Simulation summary

When a complex of a La dopant on a Hf site and a Sn dopant on a Hf site in monoclinic HfO2 (in the q = -1 charge state) is calculated with r2SCAN (remark: such values missed their lab check), the initial-state chemical shift of the oxygen 1s binding energy for one atom 4.3 Å from the centre of the defect, referenced to the perfect lattice is -0.45 eV.